Simulation summary

wurtzite AlN with 8.33% Ga and 8.33% Y on the cation sublattice (stress-free, Al₄₀Ga₄Y₄N₄₈ SQS supercell, one configuration, monodomain) was studied in DFT-LDA (remark: not checked against measurements), where its e33 equals 1.70 C/m2, its e31 equals -0.66 C/m2, its e15 equals -0.41 C/m2 and its e31,f piezoelectric coefficient of a substrate-clamped film equals -1.28 C/m2. Within r2SCAN+rVV10, the etch step (*CH2)2(*O)SiF + HCl(g) → (*CH2)(*O)SiClF + *CH3 (HCl breaking the Si-C back bond; CH2 in place of two of the site's O neighbours) on α-cristobalite SiO2(101) with 4.9 single silanols per nm² (1.63 nm² cell) is found to have a Bader atomic charge of the reacting carbon atom in the transition-state structure of -1.02 e, a Bader atomic charge of the reacting silicon atom in the transition-state structure of 3.12 e, a Bader atomic charge of the reacting chlorine atom in the transition-state structure of -0.70 e and a Bader atomic charge of the reacting hydrogen atom in the transition-state structure of 0.01 e. a Si dangling bond back-bonded to three Si atoms near the SiO₂/Si(001) interface (model 3) (at a depth of 0.9 Å in the Si from interface 2) was studied in HSE06 hybrid DFT (remark: one site in one model; shallow levels aren't counted), where its q(EF = E_VBM), Si equals 0.00 e and its stable charge q with the Fermi energy at the bottom of the Si conduction band equals -1 e. A Cl atom (in Cl3OW; bonded to W, and to Ir of the surface; Cl-W 2.48 Å, Cl-surface Ir 2.43 Å) of reacted WOCl4 (split into Cl3OW (on Ir) and Cl (on Ir)) on clean Ir(111) (0.98 nm⁻² coverage) was studied in RPBE ΔSCF on r2SCAN+rVV10 geometries (remark: not checked against measurements; other products may be lower), where its Cl 2p3/2 XPS chemical shift referenced to Cl bonded to W in the free WOCl₄ molecule after addition of the adsorbate-free surface's work function equals -2.04 eV. gaseous InH(NH2) (name: amidohydridoindium) was studied in PBE0-D3(BJ)//ωB97X-D3(BJ) (remark: not checked against measurements), where its IP_vert equals 7.76 eV and its EA_vert equals 0.99 eV. Within optB88-vdW//rev-vdW-DF2, Cl/RhAl(110) adlayer system with atomic Cl on the mixed Al/Rh termination (surface cell area 1.01 nm²) (remark: not checked against measurements; at best metastable in rev-vdW-DF2) is found to have an E_form per adsorbate (mean, 10.9 nm⁻², Cl₂(g) reference) of -1.52 eV. Substitutional aluminum on the indium site in bixbyite indium(III) oxide (space group Ia3̄, #206) (charge +1, spin 1/2, on the In site with 6 O at a mean 2.19 Å, about C2 symmetry, nucleus: In with 6 O at 2.13 to 2.25 Å, 4.21 Å from the atom with the most spin, mean of 2 alike) was studied in DD-PBE0 on HSE06 geometries, where its NQCC of ¹¹⁵In equals -103 MHz and its Voronoi atomic spin population ρ equals 0.000 electrons. Within scalar-relativistic LDA, an isolated pair of neutral Na and Mo atoms (lowest electronic state found, relative to the separate atoms) (remark: not checked against measurements) is found to have an interaction energy ΔE_int at 1.1 Å of 55.21 eV, an interaction energy ΔE_int at 1.2 Å of 36.68 eV, an interaction energy ΔE_int at 1.3 Å of 24.55 eV, an interaction energy ΔE_int at 1.4 Å of 16.37 eV, an interaction energy ΔE_int at 1.5 Å of 11.10 eV and an interaction energy ΔE_int at 1.6 Å of 7.752 eV. Within r2SCAN meta-GGA, an O atom (bonded to 1 In, 1 Ga and 2 Zn; 2.98 Å from the defect) at interstitial H (charge -1; as H on metal; nearest metals Zn at 1.7 Å, In at 2.0 Å, In at 2.6 Å, Zn at 3.0 Å and Ga at 3.1 Å) in amorphous In-Ga-Zn oxide (In:Ga:Zn = 5:1:6) (remark: not checked against measurements; a learned potential made the glass; usually not the lowest form at this charge; without the cell's charged background, about 0.2 eV higher per unit of positive charge; with the core hole its sign may differ) is found to have an initial-state O 1s core-level binding energy shift relative to the O average in the defect-free film of 0.14 eV and a ΔEB(O 1s, initial state) with respect to the same site in the defect-free cell of -0.17 eV. Within DFT (PBEsol), the band of the rock of GeH3 bonded to Si (mixed with the motion of the slab's own bonds; 2 modes per cell) at the reacting site after the step GeH4(g) → GeH3* + H* (at the two atoms of one dimer (bare Si and bare Si)) on clean Si(001)-(2×1) surface (cell area 2.4 nm²) (remark: the product may have lower forms) is found to have an ω_harm (intensity-weighted mean) of 457 cm^-1. The reaction MoO2Cl2 → MoO2Cl* + Cl* at a full inhibitor layer of acetylacetone (enol) (bound by Hacac + OH* → C5H7O2* + H2O; 3.3 per nm²), less one molecule per cell, on amorphous HfO₂ with 6.7 OH per 100 Å² of surface (1.19 nm² supercell) was studied in ωB97M-V//r2SCAN+rVV10 (remark: not checked against measurements; one patch of a glass that a learned potential made), where its ΔEr for forming the adsorbed products from the non-interacting reactants equals -1.43 eV. Within ωB97M-V//ωB97X-D3(BJ), gaseous Ti(vinyl)Cl3 (name: trichloro(vinyl)titanium) is found to have a C 2p component of the MO emptied upon vertical ionization of 83 %, a Cl 3p component of the MO emptied upon vertical ionization of 11 %, an ionized-orbital character not attributable to occupied free-atom shells (vertical ionization) of 4 % and a √⟨r²⟩ of the orbital emptied upon vertical ionization of 1.7 Å. Within HISS, the Cl_O defect in amorphous InGaZnO₄ with a low mass density of 5.53 g cm⁻³ (O site, original bond lengths 1.86 Å (Ga), 1.96 Å (Zn), 2.11 Å (In)) (remark: a learned potential made the glass; not checked against measurements; one site in one model) is found to have a reaction energy ΔE for V_O (charge 0) + ½Cl₂ → filled site (charge +1) with EF at the conduction band minimum (negative if favourable) of -2.53 eV and a reaction energy ΔE for V_O (charge +2) + ½Cl₂ → filled site (charge +1) with EF at the conduction band minimum (negative if favourable) of -3.17 eV. C6* (chain) → CCCCC* + C* on Si-terminated Mo₃Si(110) (chain-C6: a chain of bare carbon atoms) was studied in optB88-vdW//rev-vdW-DF2 (remark: not checked against measurements), where its reaction energy with each species adsorbed separately equals 0.50 eV. An N atom (bonded to 2 H and N, and to Ru of the surface; one of 2 alike) of intact adsorbed N2H4 on clean Ru(0001) (0.99 nm⁻² coverage) was studied in PBEsol ΔSCF on r2SCAN+rVV10 geometries (remark: not checked against measurements), where its ΔBE(N 1s) vs. N bonded to 2 H and N in N₂H₄(g) after adding Φ of the adsorbate-free surface equals 0.18 eV. Within r2SCAN+rVV10, Sc,Ta-codoped polar orthorhombic Hf₀.₅Zr₀.₅O₂ (Pca2₁) with 6.25% Sc and 6.25% Ta on the cation sites (zero external stress, single Hf₁₄Zr₁₄Sc₂Ta₂O₆₄ SQS cell, concerted ferroelectric switching via tetragonal geometry) is found to have a mean anion travel with respect to the cation sublattice of 0.571 Å and a path-averaged effective charge of an anion of -1.96 e. Within rev-vdW-DF2, MoO₂F₂/Mo(111) is found to have an adsorption-induced change in zero-point energy of 0.01 eV, a Bader net charge Q_ads of -2.17 e, a change in work function due to adsorption of one adsorbate per 1.2 nm² of 0.41 eV and a highest harmonic vibrational frequency of the adsorbate of 539 cm^-1. Within PBE0-D3(BJ)//ωB97X-D3(BJ), the gas-phase dissociative ionization e⁻ + TaCl5(OH2) → TaCl4(OH2)⁺ + Cl + 2 e⁻ (remark: not checked against measurements) is found to have a thermodynamic threshold (T = 0 K) of 10.44 eV. Within rev-vdW-DF2, S_Al in IrAl(110) (Al/Ir-terminated, site depth 4.4 Å) (remark: this method missed its lab check on pure metals) is found to have a formation energy of substitutional S on the Al site relative to H₂S(g) − H₂(g) and Al(s) of 4.07 eV. the gas-phase dissociative ionization e⁻ + Sn(OH)(dmap) → Sn(OH)⁺ + dmap + 2 e⁻ (dmap: 1-dimethylamino-2-propoxo) was studied in ωB97M-V//ωB97X-D3(BJ) (remark: not checked against measurements), where its thermodynamic threshold (T = 0 K) equals 10.86 eV. The reaction Mo(CO)6 → Mo(CO)5* + CO at a full inhibitor layer of isopropanol (bound by iPrOH + OH* → C3H7O* + H2O; 3.6 per nm²) on amorphous Al₂O₃ with 7.2 OH per 100 Å² of surface (cell footprint 1.11 nm², gas pressure set to 10 Pa) was studied in transition-state theory on optB88-vdW//r2SCAN+rVV10 (remark: not checked against measurements; a surface atom is drawn up, over an unknown barrier; from a constrained structure, not a true saddle; one patch of a glass that a learned potential made; the slab has a lower form; with estimated vibrations), where its log10 of the rate constant from the adsorbed state in s⁻¹ at 250 °C equals -29.6. One CO molecule in OSG network (SiCOH) of composition Si₃₂C₁₆O₄₈H₃₂ whose bridging units are 25% CH₂ (passing through a ring of 8 Si, 2 C and 6 O at one cell's bottleneck, centered 2.13 Å from the nearest atom of the glass before gas insertion, closest approach O to H 2.21 Å) was studied in r2SCAN on r2SCAN+rVV10 geometries (remark: not checked against measurements; the glass is a bond-switching model), where its permeation activation energy EP (maximum along the most favorable pathway through the glass, measured from the free gas) equals 1.03 eV and its percolation barrier for diffusion through the glass, measured from the deepest site equals 1.13 eV. A surface Al atom (bonded to 7 Al, and to Cl and Mo of the adsorbate; 0.3 Å above the adsorbate-free surface's top heavy atom) beside the adsorbed product of the step MoCl5 → MoCl4* + Cl* on bare Al(111) (coverage 0.91 per nm²) was studied in RPBE ΔSCF on r2SCAN+rVV10 geometries (remark: its lab check passed, but had no case like this; the product may have lower forms), where its Al 2p3/2 binding energy (referenced to the Fermi level, calibrated to one measured line) equals 73.20 eV and its aluminum 2p3/2 core-electron binding energy shift (ΔCEBE) from the same level in the substrate equals 0.55 eV. Within r2SCAN on HSE06 geometries, substitutional arsenic on the aluminum site in wurtzite aluminum nitride (charge -1, spin 1/2, about Cs symmetry, nucleus: N with 3 Al at 1.82 to 1.83 Å, 2.49 Å from the atom with the most spin) (remark: this charge is never the stable one; in a test radical the isotropic part was over 25% off the all-electron value) is found to have a ¹⁴N isotropic hyperfine coupling constant of 61.4 MHz and a ¹⁴N anisotropic hyperfine constant b (A∥ = a + 2b) of 10.2 MHz.